Calculated properties

SCAN run on zinc blende ZnS (remark: doubtful: it includes the strain energy of another functional's geometry) finished: formation enthalpy = -0.98 eV atom⁻¹; vs experiment: formation enthalpy -205 kJ/mol (zincblende, 298 K)